Calculated properties

amorphous aluminum titanium oxide (Ti/(Al+Ti) = 0.39) / r²SCAN+rVV10 (remark: a learned potential made the glass) / Cahill–Pohl κ_min at 300 K 1.4 W/mK / high-temperature limit of the Cahill-Pohl minimum thermal conductivity 1.8 W/mK / longitudinal wave velocity 7.56 km s⁻¹ / transverse sound velocity 4.08 km s⁻¹
amorphous Sn–Sb–Te (10 at.% Sn, 14 at.% Sb and 76 at.% Te) / r²SCAN+rVV10 (remark: a learned potential made the glass) / material density 5.907 g cm⁻³ / Young's modulus E 21.718 GPa / mean number of nearest neighbours 2.650 / mean bond length 2.924 Å / energy of formation ΔEf 0.016 eV per atom